With r2SCAN, we obtain for an O atom (bonded to 1 In, 1 Ga and 1 Zn; to 2 In and 1 Zn without the defect; 2.55 Å from the defect) at interstitial H (charge -1; as H on metal; nearest metals In at 1.8 Å, In at 2.0 Å, Ga at 2.7 Å, Zn at 2.7 Å and Zn at 3.0 Å) in InGaZnO₄ with an amorphous structure (remark: such values missed their lab check; a learned potential made the glass; usually not the lowest form at this charge; includes a lasting rearrangement of the glass) a quadrupole coupling C_Q of ¹⁷O of 2.15 MHz and a field-gradient asymmetry η of 0.57.